First-principles data

## NbCl<sub>3</sub>Br (C2/m), neutral Br-on-Cl antisite (BrCl) (2-fold site), 30-site supercell
r²SCAN+D3(BJ) results
calculated largest E<sub>g</sub> near the Fermi energy: 1.232 eV
calculated gap between the highest occupied and lowest unoccupied levels: 1.232 eV